Calculated properties

Q: What does r²SCAN+U give for monoclinic MgVAs2O7 [P2_1/c]?
A: The V magnetic moment is 0.72 Bohr magnetons.

Q: What does DFT (r2SCAN) give for Ti2Ni9Ga [P4/mmm]?
A: The interband part of Im ε(ω) at a photon energy of 0.5 eV is 32, the interband part of Im ε(ω) at a photon energy of 0.75 eV is 32, the interband part of Im ε(ω) at a photon energy of 1 eV is 43, the interband part of Im ε(ω) at a photon energy of 1.25 eV is 56, the interband part of Im ε(ω) at a photon energy of 1.5 eV is 62 and the interband part of Im ε(ω) at a photon energy of 2 eV is 36.

Q: What does r²SCAN+rVV10 give for hexagonal Y6AuBi2 [P-62m]?
A: The atomic volume is 28.6 Å^3/atom.

Q: What does r²SCAN+rVV10 give for spinel Dy2CdS4?
A: The effective mass of electrons is 0.27 m0.

Task: estimate the DFT (r2SCAN) result for WNi6Cu [P4/mmm].
Answer: interband part of Im ε(ω) at a photon energy of 3 eV 18 and interband part of Im ε(ω) at a photon energy of 5 eV 6.9

Task: estimate the DFT (r2SCAN) result for hexagonal FePt3 [P6_3/mmc].
Answer: unsigned on-site spin magnetic moment (Fe, w/ SOC) 3.54 Bohr magnetons, unsigned on-site spin magnetic moment (Pt, w/ SOC) 0.48 Bohr magnetons and net μ_spin (SOC) 4.83 μB per formula unit

Q: What does DFT (r2SCAN) give for monoclinic TaNbPt2Ga2 [Pm]?
A: The effective mass of electrons is 0.24 m0.

Task: estimate the r²SCAN+U+rVV10 result for KMnBr3 [Pnma].
Answer: zz component of the K electric-field-gradient tensor in its principal axis system -0.70 ×10²¹ V/m², (Vxx − Vyy)/Vzz at the K site 0.81, magnitude of the K quadrupole coupling constant 1.03 MHz, highest zero-field quadrupole resonance frequency of the K nuclei 0.566 MHz, zz component of the Mn electric-field-gradient tensor in its principal axis system -2.11 ×10²¹ V/m² and (Vxx − Vyy)/Vzz at the Mn site 0.69